DFT results

According to r²SCAN+rVV10, hexagonal GaAlGeSiAs$_{2}$ (No. 186) has a lightest principal electron mass of 0.26 m0, a heaviest principal electron mass of 0.84 m0, an energy separation to the next conduction band at the CBM of 0.29 eV, a minimum energy separation to the next conduction band for states near the CBM of 0.00 eV, an abs(E$_{c}$↑ − E$_{c}$↓) of 0.00 eV and an effective hole mass m$_{h}$* along the direction of smallest mass of 0.43 m0.
According to r²SCAN+rVV10, cubic CsKS (No. 216) has a lightest principal electron mass of 0.35 m0, a heaviest principal electron mass of 0.35 m0, a m*$_{DOS}$,e of 0.35 m0, an energy separation to the next conduction band at the CBM of 1.29 eV, a minimum energy separation to the next conduction band for states near the CBM of 1.20 eV and an abs(E$_{c}$↑ − E$_{c}$↓) of 0.00 eV.
At the r²SCAN+rVV10 level, monoclinic NaBiSe$_{2}$ (No. 15) shows a lightest principal electron mass of 0.13 m0, a heaviest principal electron mass of 2.87 m0, an energy separation to the next conduction band at the CBM of 0.11 eV, a minimum energy separation to the next conduction band for states near the CBM of 0.00 eV, an abs(E$_{c}$↑ − E$_{c}$↓) of 0.00 eV and an effective hole mass m$_{h}$* along the direction of smallest mass of 0.22 m0.
According to r²SCAN+rVV10, chalcopyrite cadmium silicon arsenide (No. 122) has a lightest principal electron mass of 0.08 m0, a heaviest principal electron mass of 0.09 m0, an energy separation to the next conduction band at the CBM of 0.23 eV, a minimum energy separation to the next conduction band for states near the CBM of 0.16 eV, an abs(E$_{c}$↑ − E$_{c}$↓) of 0.00 eV and an effective hole mass m$_{h}$* along the direction of smallest mass of 0.17 m0.
At the DFT (r2SCAN) level, orthorhombic magnesium selenate (MgSeO$_{4}$) (No. 74) shows a lightest principal electron mass of 0.36 m0, a heaviest principal electron mass of 0.58 m0, an energy separation to the next conduction band at the CBM of 0.94 eV, a minimum energy separation to the next conduction band for states near the CBM of 0.88 eV, an abs(E$_{c}$↑ − E$_{c}$↓) of 0.00 eV and an effective hole mass m$_{h}$* along the direction of smallest mass of 1.14 m0.
At the DFT (r2SCAN) level, ilmenite-type TiSnO$_{3}$ shows a lightest principal electron mass of 1.83 m0, a heaviest principal electron mass of 1.86 m0, a m*$_{DOS}$,e of 6.95 m0, an energy separation to the next conduction band at the CBM of 0.34 eV, a minimum energy separation to the next conduction band for states near the CBM of 0.05 eV and an abs(E$_{c}$↑ − E$_{c}$↓) of 0.00 eV.
According to r²SCAN+D4, trigonal Si$_{6}$As$_{8}$Se$_{3}$ (No. 157) has a lightest principal electron mass of 0.28 m0, a heaviest principal electron mass of 0.99 m0, an energy separation to the next conduction band at the CBM of 0.61 eV, a minimum energy separation to the next conduction band for states near the CBM of 0.01 eV, an abs(E$_{c}$↑ − E$_{c}$↓) of 0.00 eV and an effective hole mass m$_{h}$* along the direction of smallest mass of 0.28 m0.
At the r²SCAN+rVV10 level, rhombohedral ZrSnSe$_{3}$ (No. 148) shows a lightest principal electron mass of 0.45 m0, a heaviest principal electron mass of 0.91 m0, an energy separation to the next conduction band at the CBM of 0.53 eV, a minimum energy separation to the next conduction band for states near the CBM of 0.17 eV, an abs(E$_{c}$↑ − E$_{c}$↓) of 0.00 eV and an effective hole mass m$_{h}$* along the direction of smallest mass of 0.42 m0.
At the r²SCAN+rVV10 level, rhombohedral AlGeSi$_{2}$Te (No. 166) shows a lightest principal electron mass of 0.34 m0, a heaviest principal electron mass of 1.21 m0, an energy separation to the next conduction band at the CBM of 0.20 eV, a minimum energy separation to the next conduction band for states near the CBM of 0.01 eV, an abs(E$_{c}$↑ − E$_{c}$↓) of 0.00 eV and an effective hole mass m$_{h}$* along the direction of smallest mass of 0.16 m0.
At the r²SCAN+rVV10 level, ZrSnSi2Se6 (P-31c) shows a lightest principal electron mass of 2.05 m0, a heaviest principal electron mass of 4.37 m0, an energy separation to the next conduction band at the CBM of 0.04 eV, a minimum energy separation to the next conduction band for states near the CBM of 0.00 eV, an abs(E$_{c}$↑ − E$_{c}$↓) of 0.00 eV and an effective hole mass m$_{h}$* along the direction of smallest mass of 0.74 m0.
According to DFT (r2SCAN), tetragonal Tl$_{2}$SrF$_{4}$ (No. 139) has a lightest principal electron mass of 0.51 m0, a heaviest principal electron mass of 8.84 m0, a m*$_{DOS}$,e of 1.98 m0, an energy separation to the next conduction band at the CBM of 0.05 eV, a minimum energy separation to the next conduction band for states near the CBM of 0.00 eV and an abs(E$_{c}$↑ − E$_{c}$↓) of 0.00 eV.
At the r²SCAN+rVV10 level, orthorhombic HfSn$_{2}$S$_{4}$ (No. 62) shows a lightest principal electron mass of 0.24 m0, a heaviest principal electron mass of 11.3 m0, an energy separation to the next conduction band at the CBM of 0.08 eV, a minimum energy separation to the next conduction band for states near the CBM of 0.00 eV, an abs(E$_{c}$↑ − E$_{c}$↓) of 0.00 eV and an effective hole mass m$_{h}$* along the direction of smallest mass of 0.53 m0.